r²SCAN-D4/SMD//B3LYP-D4 run on Si-H bond cleavage in Si(GeH₃)F₂-H (SiGe cluster model) by aqueous HF, associative pathway, 3 additional explicit waters, etchant concentration 1 mol/L (remark: this method missed its lab check) finished: Gibbs energy of activation at 25 °C taken as the largest increase from the reactants or any preceding minimum = 34.3 kJ/mol, log10(k_Eyring/s⁻¹) per bond at 25 °C with 1 mol/L etchant = 6.8
LC-ωPBE-D3(BJ)/SMD//B3LYP-D4 run on reaction GeH₂(SiH₃)-SiH₃ + HF + HCl (aq, Ge-Si cleavage, SiGe cluster model), explicit solvation by 3 extra waters, 1 molar etchant in preassociated form, direct channel, not via an adduct (remark: this method missed its lab check; ωB97M-V's barriers for Ge and SiGe are far above those from measured etch rates) finished: Gibbs energy of activation at 25 °C taken as the largest increase from the reactants or any preceding minimum = 178.8 kJ/mol, log10 of the Eyring rate constant per bond (s⁻¹) at 25 °C and 1 M preassociated etchant = -18.5
LC-ωPBE-D3(BJ)/SMD//B3LYP-D4 run on the aqueous cleavage of the Si-O bond of SiF-O at a corner of the cube Si8O12, whose other corners bear H (a cluster model of SiO2) by water, 3 further explicit waters, in pure water, an alternative to the lowest path found, associative path (remark: this method missed its lab check) finished: Gibbs energy of activation at 25 °C taken as the largest increase from the reactants or any preceding minimum = 62.9 kJ/mol
LC-ωPBE-D3(BJ)/SMD//B3LYP-D4 run on aqueous-phase Si–O bond scission in the SiO₂ cluster model Si(OH)₃-OSiH₃ by HO₂⁻ without O–O cleavage in the anion, associative pathway, 3 additional explicit waters, etchant concentration 1 mol/L (remark: this method missed its lab check) finished: Gibbs energy of activation at 25 °C taken as the largest increase from the reactants or any preceding minimum = 71.7 kJ/mol, log10(k_Eyring/s⁻¹) per bond at 25 °C with 1 mol/L etchant = 0.2
ωB97M-V/SMD//B3LYP-D4 run on attack of aqueous F⁻, accompanied by NH₄⁺, on SiO₂ (modeled by the Si(OH)₂F-OSiH₃ cluster) with rupture of the Si–O bond, with 3 extra water molecules treated explicitly, 1 mol L⁻¹ preassembled etchant, via an associative pathway (remark: this method missed its lab check) finished: Gibbs energy of activation at 25 °C taken as the largest increase from the reactants or any preceding minimum = 62.7 kJ/mol, log10 of the Eyring rate constant per bond (s⁻¹) at 25 °C and 1 M preassociated etchant = 1.8
ωB97M-V/C-PCM//B3LYP-D4 run on the aqueous cleavage of the Zn-O bond of Zn(OH)(H2O)2-OIn(OH)2(H2O) (a cluster model of an oxide of In, Ga, Zn or Sn, such as IGZO or ITO) by HF, 3 further explicit waters, etchant at 1 mol/L, a path on which the metal first binds the new group (remark: this method missed its lab check; the metal has fewer neighbors than in many solids, so may react far more easily than its film; the metal may hold too few waters; ωB97M-V's barriers on metals are below measured ones; forms with a further bridge, which can be much lower, were left out) finished: Gibbs energy of activation at 25 °C taken as the largest increase from the reactants or any preceding minimum = 42.1 kJ/mol, log10(k_Eyring/s⁻¹) per bond at 25 °C with 1 mol/L etchant = 5.4
r²SCAN-D4/SMD//B3LYP-D4 run on the aqueous cleavage of the Si-Si bond of Si(SiH3)(OH)2-SiH3 (a cluster model of silicon) by HF with HCl, 3 further explicit waters, etchant at 1 mol/L, its parts already together, associative path (remark: this method missed its lab check) finished: Gibbs energy of activation at 25 °C taken as the largest increase from the reactants or any preceding minimum = 87.0 kJ/mol, log10 of the Eyring rate constant per bond (s⁻¹) at 25 °C and 1 M preassociated etchant = -2.5
ωB97M-V/SMD//B3LYP-D4 run on Si-O bond breaking by OH⁻(aq) in SiO₂ modeled as a Si(OSiH₃)F₂-OSiH₃ cluster, associative pathway, 3 additional explicit waters, etchant concentration 1 mol/L (remark: this method missed its lab check) finished: Gibbs energy of activation at 25 °C taken as the largest increase from the reactants or any preceding minimum = 65.6 kJ/mol, log10(k_Eyring/s⁻¹) per bond at 25 °C with 1 mol/L etchant = 1.3
r²SCAN-D4/SMD//B3LYP-D4 run on the aqueous cleavage of the Si-N bond of Si(NH2)2(OH)-NHSiH3 (a cluster model of silicon nitride) by HF with H3O⁺, 3 further explicit waters, etchant at 1 mol/L, its parts already together, an alternative to the lowest path found, associative path (remark: this method missed its lab check; ωB97M-V's Si-N barriers are far below those from measured etch rates) finished: Gibbs energy of activation at 25 °C taken as the largest increase from the reactants or any preceding minimum = 38.2 kJ/mol
r²SCAN-D4/SMD//B3LYP-D4 run on the aqueous cleavage of the Si-Si bond of Si(SiH3)2F-SiH3 (a cluster model of silicon) by HF2⁻, 3 further explicit waters, etchant at 1 mol/L, associative path (remark: this method missed its lab check; B3LYP-D4 and ωB97M-V disagree, so the saddle may be misplaced) finished: Gibbs energy of activation at 25 °C taken as the largest increase from the reactants or any preceding minimum = 74.0 kJ/mol, log10(k_Eyring/s⁻¹) per bond at 25 °C with 1 mol/L etchant = -0.2
DLPNO-CCSD(T)/CBS//B3LYP-D4 plus ωB97M-V/SMD solvation run on breaking of the Ga-P bond in a cluster model of GaP, Ga(OH)₂(H₂O)-PH₂, on reaction with HF in the aqueous phase, no further explicit waters, etchant at 1 mol/L, a path on which the metal first binds the new group (remark: this method missed its lab check; the metal has fewer neighbors than in many solids, so may react far more easily than its film; the metal may hold too few waters; ωB97M-V's barriers on metals are below measured ones) finished: Gibbs energy of activation at 25 °C taken as the largest increase from the reactants or any preceding minimum = 82.7 kJ/mol, log10(k_Eyring/s⁻¹) per bond at 25 °C with 1 mol/L etchant = -1.7
PBE0-D3(BJ)/SMD//B3LYP-D4 run on breaking of the In-As bond in a cluster model of InAs, InCl₂(H₂O)-AsH₂, on reaction with HBr in the aqueous phase, via initial addition of the incoming ligand to the metal, 1 M etchant as a preformed complex, 3 added explicit waters (remark: this method missed its lab check; the metal has fewer neighbors than in many solids, so may react far more easily than its film; the metal may hold too few waters; ωB97M-V's barriers on metals are below measured ones) finished: Gibbs energy of activation at 25 °C taken as the largest increase from the reactants or any preceding minimum = 46.2 kJ/mol, log10 of the Eyring rate constant per bond (s⁻¹) at 25 °C and 1 M preassociated etchant = 4.7
PBE0-D3(BJ)/SMD//B3LYP-D4 run on the aqueous cleavage of the Si-O bond of SiF3-OSi(OH)F2 (a cluster model of SiO2) by HF2⁻, 3 further explicit waters, etchant at 1 mol/L, associative path (remark: this method missed its lab check) finished: Gibbs energy of activation at 25 °C taken as the largest increase from the reactants or any preceding minimum = 23.1 kJ/mol, log10(k_Eyring/s⁻¹) per bond at 25 °C with 1 mol/L etchant = 8.7
PBE0-D3(BJ)/SMD//B3LYP-D4 run on reaction in which peracetic acid oxidizes the Si–Ge bond of the SiGe model cluster SiHF₂–GeH₃ in water, extra explicit H2O: 3, etchant: 1 mol/L, reaction type: multistep oxidation (remark: this method missed its lab check; ωB97M-V's barriers for Ge and SiGe are far above those from measured etch rates) finished: Gibbs energy of activation at 25 °C taken as the largest increase from the reactants or any preceding minimum = 40.3 kJ/mol, log10(k_Eyring/s⁻¹) per bond at 25 °C with 1 mol/L etchant = 5.7
ωB97M-V/SMD//B3LYP-D4 run on aqueous wet-etch step in which water breaks the Ge-H bond of the germanium model cluster Ge(GeH₃)₃-H, direct mechanism in pure water, no adduct, 3 extra explicit H2O (remark: this method missed its lab check; ωB97M-V's barriers for Ge and SiGe are far above those from measured etch rates) finished: Gibbs energy of activation at 25 °C taken as the largest increase from the reactants or any preceding minimum = 197.5 kJ/mol, lg(k/s⁻¹) per bond from Eyring theory in pure H2O at 25 °C = -21.8
LC-ωPBE-D3(BJ)/SMD//B3LYP-D4 run on the aqueous cleavage of the Si-O bond of Si(OSiH3)2(OCH3)-OSiH3 (a cluster model of SiO2) by OH⁻, 3 further explicit waters, etchant at 1 mol/L, associative path (remark: this method missed its lab check) finished: Gibbs energy of activation at 25 °C taken as the largest increase from the reactants or any preceding minimum = 62.5 kJ/mol, log10(k_Eyring/s⁻¹) per bond at 25 °C with 1 mol/L etchant = 1.8
PBE0-D3(BJ)/SMD//B3LYP-D4 run on breaking of the Si-O bond in a cluster model of SiO₂, Si(OH)₃-OSiH₃, on reaction with F⁻ in the aqueous phase, associative pathway, 3 additional explicit waters, etchant concentration 1 mol/L (remark: this method missed its lab check) finished: Gibbs energy of activation at 25 °C taken as the largest increase from the reactants or any preceding minimum = 58.0 kJ/mol, log10(k_Eyring/s⁻¹) per bond at 25 °C with 1 mol/L etchant = 2.6
r²SCAN-D4/SMD//B3LYP-D4 run on acidic hydrolysis of [PH(O)₂-F]⁻ at the P-F bond by H₃O⁺(aq), associative pathway, 3 additional explicit waters, etchant concentration 1 mol/L (remark: this method missed its lab check; probably too high, as the hydronium must stay beside the bond) finished: Gibbs energy of activation at 25 °C taken as the largest increase from the reactants or any preceding minimum = 84.8 kJ/mol, log10(k_Eyring/s⁻¹) per bond at 25 °C with 1 mol/L etchant = -2.1
ωB97M-V/C-PCM//B3LYP-D4 run on Si-Sn bond breaking by OH⁻(aq) in SiGeSn modeled as a SiH₃-SnH₃ cluster, associative pathway, 3 additional explicit waters, etchant concentration 1 mol/L (remark: this method missed its lab check) finished: Gibbs energy of activation at 25 °C taken as the largest increase from the reactants or any preceding minimum = 44.7 kJ/mol, log10(k_Eyring/s⁻¹) per bond at 25 °C with 1 mol/L etchant = 5.0
ωB97M-V/SMD//B3LYP-D4 run on aqueous cleavage of the Sn-O bond of Sn(OH)3-OZn(OH)(H2O)2 (a cluster model of an oxide of In, Ga, Zn or Sn, such as IGZO or ITO) by water, hydrolytic cleavage in neat water with 3 additional explicit waters (remark: this method missed its lab check; the metal has fewer neighbors than in many solids, so may react far more easily than its film; the metal may hold too few waters; ωB97M-V's barriers on metals are below measured ones; forms with a further bridge, which can be much lower, were left out) finished: Gibbs energy of activation at 25 °C taken as the largest increase from the reactants or any preceding minimum = 54.7 kJ/mol, lg(k/s⁻¹) per bond from Eyring theory in pure H2O at 25 °C = 3.2
PBE0-D3(BJ)/SMD//B3LYP-D4 run on Ge-Sn bond breaking by HF₂⁻(aq) in GeSn modeled as a GeH₃-SnH₃ cluster, direct reaction in 1 M etchant without forming an adduct, 3 extra explicit solvent waters (remark: this method missed its lab check) finished: Gibbs energy of activation at 25 °C taken as the largest increase from the reactants or any preceding minimum = 131.3 kJ/mol, log10(k_Eyring/s⁻¹) per bond at 25 °C with 1 mol/L etchant = -10.2
LC-ωPBE-D3(BJ)/SMD//B3LYP-D4 run on wet-etch step in which aqueous F⁻ breaks the Si-H bond on silicon (modeled as the cluster SiH(SiH₃)₂-H), associative pathway, 2 additional explicit waters, etchant concentration 1 mol/L (remark: this method missed its lab check) finished: Gibbs energy of activation at 25 °C taken as the largest increase from the reactants or any preceding minimum = 116.8 kJ/mol, log10(k_Eyring/s⁻¹) per bond at 25 °C with 1 mol/L etchant = -7.7
PBE0-D3(BJ)/SMD//B3LYP-D4 run on the aqueous cleavage of the Si-O bond of SiF3-OSiH3 (a cluster model of SiO2) by water (helped by NH3), 3 further explicit waters, etchant at 1 mol/L, associative path (remark: this method missed its lab check) finished: Gibbs energy of activation at 25 °C taken as the largest increase from the reactants or any preceding minimum = 57.6 kJ/mol, log10(k_Eyring/s⁻¹) per bond at 25 °C with 1 mol/L etchant = 2.7
LC-ωPBE-D3(BJ)/SMD//B3LYP-D4 run on the aqueous cleavage of the P-O bond of PO(OH)2-OSi(OH)3 (a cluster model of phosphosilicate glass) by F⁻, 3 further explicit waters, etchant at 1 mol/L, an alternative to the lowest path found, dissociative path (remark: this method missed its lab check; rough, as a constrained structure stands in for a saddle) finished: Gibbs energy of activation at 25 °C taken as the largest increase from the reactants or any preceding minimum = 161.9 kJ/mol
r²SCAN-D4/SMD//B3LYP-D4 run on Ge-O bond breaking by OH⁻(aq) in GeO₂ modeled as a Ge(OH)F₂-OGe(OH)₃ cluster, associative pathway, 3 additional explicit waters, etchant concentration 1 mol/L (remark: this method missed its lab check) finished: Gibbs energy of activation at 25 °C taken as the largest increase from the reactants or any preceding minimum = 46.9 kJ/mol, log10(k_Eyring/s⁻¹) per bond at 25 °C with 1 mol/L etchant = 4.6
DLPNO-CCSD(T)/CBS//B3LYP-D4 plus ωB97M-V/SMD solvation run on cleavage of the Si–Si bond in the Si cluster model SiHF₂-SiH₃ by aqueous HF₂⁻, associative pathway, 3 additional explicit waters, etchant concentration 1 mol/L (remark: this method missed its lab check) finished: Gibbs energy of activation at 25 °C taken as the largest increase from the reactants or any preceding minimum = 72.0 kJ/mol, log10(k_Eyring/s⁻¹) per bond at 25 °C with 1 mol/L etchant = 0.2
ωB97M-V/SMD//B3LYP-D4 run on the aqueous cleavage of the Si-O bond of Si(OSiH3)(OH)F-OSiH3 (a cluster model of SiO2) by HF with H3O⁺, 3 further explicit waters, etchant at 1 mol/L, its parts already together, associative path (remark: this method missed its lab check) finished: Gibbs energy of activation at 25 °C taken as the largest increase from the reactants or any preceding minimum = 52.8 kJ/mol, log10 of the Eyring rate constant per bond (s⁻¹) at 25 °C and 1 M preassociated etchant = 3.5
ωB97M-V/SMD//B3LYP-D4 run on the aqueous cleavage of the Nb-O bond of NbO(OH)2-ONbO(OH)2 (a cluster model of Nb2O5) by HF2⁻, 3 further explicit waters, etchant at 1 mol/L, a path on which the metal first binds the new group (remark: this method missed its lab check; the metal has fewer neighbors than in many solids, so may react far more easily than its film; the metal may hold too few waters; ωB97M-V's barriers on metals are below measured ones; forms with a further bridge, which can be much lower, were left out) finished: Gibbs energy of activation at 25 °C taken as the largest increase from the reactants or any preceding minimum = 46.4 kJ/mol, log10(k_Eyring/s⁻¹) per bond at 25 °C with 1 mol/L etchant = 4.7
DLPNO-CCSD(T)/CBS//B3LYP-D4 plus ωB97M-V/SMD solvation run on aqueous cleavage of the Si-H bond of Si(SiH3)3-H (a cluster model of silicon) by water (helped by F⁻), associative pathway, 3 additional explicit waters, etchant concentration 1 mol/L (remark: this method missed its lab check) finished: Gibbs energy of activation at 25 °C taken as the largest increase from the reactants or any preceding minimum = 139.4 kJ/mol, log10(k_Eyring/s⁻¹) per bond at 25 °C with 1 mol/L etchant = -11.6
ωB97M-V/C-PCM//B3LYP-D4 run on H₃PO₄-assisted Si-O hydrolysis step in aqueous etching of SiO₂ (modeled by the Si(OSiH₃)₃-OSiH₃ cluster), explicit solvation by 3 further H2O, 1 mol dm⁻³ etchant, associative mechanism as an alternative to the lowest route found (remark: this method missed its lab check) finished: Gibbs energy of activation at 25 °C taken as the largest increase from the reactants or any preceding minimum = 105.1 kJ/mol
ωB97M-V/C-PCM//B3LYP-D4 run on aqueous B(OH)₂-OSi(OH)₃ + H2O reaction with H₂SO₄ assistance (B-O cleavage, borosilicate glass cluster model), associative route in 1 M pre-associated etchant with 3 extra explicit solvent waters, an alternative to the lowest-lying route located (remark: this method missed its lab check) finished: Gibbs energy of activation at 25 °C taken as the largest increase from the reactants or any preceding minimum = 72.2 kJ/mol
r²SCAN-D4/SMD//B3LYP-D4 run on the aqueous cleavage of the Si-O bond of Si(CH3)(OH)2-OSiH3 (a cluster model of a low-k organosilicate) by water (helped by HF), 3 further explicit waters, etchant at 1 mol/L, an alternative to the lowest path found, associative path (remark: this method missed its lab check) finished: Gibbs energy of activation at 25 °C taken as the largest increase from the reactants or any preceding minimum = 93.5 kJ/mol